formula & space group & functional & result \\
\hline
Ac2Mn2S5 & C2/m & r2SCAN & conduction-band effective mass along b 0.47 m₀; electron mass 7° off the a-axis 0.65 m₀; m_e* at 7° from the ab-plane normal 1.1 m₀ \\
FeHCl4 & P21/m & r2SCAN+U+rVV10 & electron mass 2° off the a-axis 20 m₀; conduction-band effective mass along b 27 m₀ \\
FrSbCl4 & C2/m & r2SCAN+rVV10 & conduction-band effective mass along b 0.78 m₀; m_e* at 20° from the ab-plane normal 2.4 m₀; electron mass 20° off the a-axis 11 m₀ \\
Ca2YSbO6 & R-3 & r2SCAN & electron effective mass in the ab plane 0.49 m₀; electron effective mass along [001] 0.43 m₀ \\
CoF3 & C2/c & r2SCAN+U & conduction-band effective mass along b 12 m₀; electron mass 22° off the a-axis 21 m₀; m_e* at 22° from the ab-plane normal 30 m₀ \\
Li2AgCrF8 & Cmmm & r2SCAN+U & m_e* along a 16 m₀; conduction-band effective mass along b 17 m₀ \\
Pb2Pa2O7 & Cmmm & r2SCAN & m_e* along a 1.2 m₀; electron effective mass along [001] 1.3 m₀; conduction-band effective mass along b 3.9 m₀ \\
SrAu2Se2 & I41/amd & r2SCAN+rVV10 & electron effective mass in the ab plane 0.60 m₀; electron effective mass along [001] 0.25 m₀ \\
BaNd2PdO5 & P4/mbm & r2SCAN & electron effective mass in the ab plane 3.3 m₀; electron effective mass along [001] 3.3 m₀ \\
BaBiBSe4 & C2/m & r2SCAN+rVV10 & conduction-band effective mass along b 0.20 m₀; electron effective mass at 4° from [10−1] 7.1 m₀; m_e* at 28° from the ab-plane normal 15 m₀ \\
TlBa2FeO5 & Cmc21 & r2SCAN+U & conduction-band effective mass along b 0.45 m₀; m_e* along a 0.45 m₀; electron effective mass along [001] 0.59 m₀ \\
RbCuPuCl5 & C2/c & r2SCAN+rVV10 & effective mass of electrons at an angle of 9° to the crystallographic c axis 11 m₀; conduction-band effective mass along b 14 m₀; effective mass of conduction electrons along a direction inclined 9° to the reciprocal lattice vector a* 25 m₀ \\